{"formula": "WZnCdMgO6", "sg": "R3", "xc": "DFT-HSE06", "remark": "doubtful: it includes the strain energy of another functional's geometry", "ΔE_f [eV/atom]": -1.93}
{"formula": "VMgI4", "sg": "R-3m", "xc": "SCAN+rVV10", "remark": "doubtful: it includes the strain energy of another functional's geometry", "ΔE_f [eV/atom]": -1.25}
{"formula": "lanthanum indate", "sg": "P63/mmc", "xc": "GAM", "remark": "doubtful: it includes the strain energy of another functional's geometry", "ΔE_f [eV/atom]": -2.27}
{"formula": "AuInSn", "sg": "R-3m", "xc": "DFT-r2SCAN", "ΔE_f [eV/atom]": -0.19}
{"formula": "SnTi2HfC4", "sg": "P3m1", "xc": "DFT-PBEsol", "ΔE_f [eV/atom]": 0.02}
{"formula": "B6P2AsSb3", "sg": "P3m1", "xc": "PET-OMat-S (machine-learned potential)", "ΔE_f [eV/atom]": 0.18}
{"formula": "Sn3Ge3SiC", "sg": "Pm", "xc": "optB88-vdW", "remark": "doubtful: it includes the strain energy of another functional's geometry", "ΔE_f [eV/atom]": 0.43}
{"formula": "Ge2Bi2TeSe5", "sg": "Cm", "xc": "MACE-MPA-0+D3(BJ) (machine-learned potential)", "ΔE_f [eV/atom]": -0.32}
{"formula": "CuNi2Al3", "sg": "P4/mmm", "xc": "MS-PBEl", "ΔE_f [eV/atom]": -0.57}
{"formula": "AlGa3N2As2", "sg": "R3m", "xc": "DFT-HSE06", "ΔE_f [eV/atom]": -0.19}
{"formula": "CaCu2Zn3", "sg": "P6/mmm", "xc": "r2SCAN+SOC", "ΔE_f [eV/atom]": -0.23}
{"formula": "Hg4PbS3Se2", "sg": "C2/m", "xc": "DFT-HSE06", "remark": "doubtful: it includes the strain energy of another functional's geometry", "ΔE_f [eV/atom]": -0.17}
{"formula": "lanthanum disilicide", "sg": "P63mc", "xc": "DFT-HSE06", "remark": "doubtful: it includes the strain energy of another functional's geometry", "ΔE_f [eV/atom]": -0.52, "experimental value": "LaSi2 (I41/amd): formation enthalpy -183 kJ/mol, or -0.633 eV/atom (298 K)"}
{"formula": "Tl2ZnSe4", "sg": "P-42m", "xc": "DFT-PBEsol", "ΔE_f [eV/atom]": -0.29}
{"formula": "Pb3SiO8", "sg": "R-3", "xc": "DFT-PBEsol", "ΔE_f [eV/atom]": -1.22}
{"formula": "InAlNa4I6", "sg": "C2/m", "xc": "r2SCAN+SOC", "ΔE_f [eV/atom]": -1.14}